Calculated properties

HSE06 hybrid DFT predicts that LuMn2Ge2 (space group I4/mmm) has a calculated bandgap energy of 0.00 eV.

DFT (PBEsol) predicts that the V_Pd^{×} defect (site 3 of 3) in tetragonal Pd5Ag (space group P4/mmm, #123) (54-atom cell, Pd-rich) has a formation energy E_f of 1.48 eV.

r2SCAN meta-GGA gives the S_O defect in gahnite (ZnAl2O4) (1 in 16) a calculated largest energy gap near the Fermi level of 3.591 eV and a calculated energy of the lowest unoccupied state relative to the highest occupied state of 3.591 eV.

r2SCAN meta-GGA predicts that a neutral Ti vacancy (site 6 of 7) in Ti7MoCN3 (space group Cm) (36-atom cell) has an average outward breathing displacement of the defect's nearest neighbours of 0.010 Å and a maximum atomic displacement in the host lattice of 0.201 Å.

SevenNet-l3i5+D3(BJ) (machine-learned potential) gives Pt substituting for Cd in stannite Cu2CdSiTe4 (space group I-42m) (1 in 4) a substitution energy of 0.95 eV.

rVV10 predicts that the Cr_Mo defect (site 2 of 3) in monoclinic WMo3S2Se6 (space group Pm, #6) (1 in 6) has a substitution energy of 0.71 eV.

r2SCAN meta-GGA gives orthorhombic La2NiCuSi4 (space group Amm2, #38) a mean density of states in a window of roughly ±0.4 eV centred on EF of 0.299 states/eV per atom.

HSE06 hybrid DFT predicts that monoclinic Ga3SiSn4Bi4 (space group Cm, #8) has a mean density of states in a window of roughly ±0.4 eV centred on EF of 0.438 states/eV per atom and a mixing enthalpy with respect to I4mm GaSnBi and I4mm SiSnBi of 5.136 meV/atom.

PET-OMat-S (machine-learned potential) gives rhombohedral Ni2AuIn4 (space group R-3m, #166) a bulk modulus B of 73 GPa.

r2SCAN meta-GGA predicts that the (100) surface of SrCa4S5 (space group C2/m) (17.5 Å film) has an ionisation energy of 4.55 eV.

r²SCAN+rVV10 gives Si4SeS3 (space group C2) an average volume per atom of 24.5 Å³/atom.

r2SCAN meta-GGA gives the orthorhombic Au2InSn(100) surface (space group Pmmn, #59) (4.2 Å film) an average nearest-neighbor distance of 2.836 Å, a height difference between the highest and lowest nuclei in the film of 4.013 Å and a min. internuclear distance of 2.823 Å.